DFT results

crystal & symmetry & system & theory & result \\
\hline
ZrSi3C2Ge2 & Cm & - & DFT (PBEsol) & density of states within about 0.2 eV of the Fermi level 0.134 states/eV per atom \\
In2CO & R-3m & -2.4% uniaxial strain along [0001] & revTPSS & density of states within about 0.2 eV of the Fermi level 0.180 states/eV per atom; mean Fermi velocity 4.848 10⁵ m/s \\
HfTaW2Si4 & Pmmm & - & DFT (PBE) & density of states within about 0.2 eV of the Fermi level 0.488 states/eV per atom \\
TaNb3Si3Ge & Pm & -1.2% uniaxial strain along [001] & DFT (PBEsol) & density of states within about 0.2 eV of the Fermi level 0.419 states/eV per atom; energy relative to the unstrained cell 1.101 meV/atom; uniaxial stress, positive in tension -1.852 GPa \\